{"formula": "Ru", "sg": "P63/mmc", "case": "Pd on Ru's site at the top of the slip by 1/3[1-100] on (0001)", "xc": "DFT-r2SCAN", "remark": "not checked against measurements; the reference site may not be converged", "segregation energy at the site closest to the fault plane (negative = bound) [eV]": -0.470, "change in fault energy per 1% of sites, estimated for a dilute random solid solution [mJ/m²]": -20.1}